Calculated properties

| Compound | Functional | Work of interfacial separation [J/m^2] | d_min (film–substrate) [Å] | Dipole potential step across the interface [eV] |
|---|---|---|---|---|
| cubic MgO(100)/SnSe(010) [Cmcm] junction, fit 2 | r²SCAN+rVV10 | 0.424 | 3.09 | -0.204 |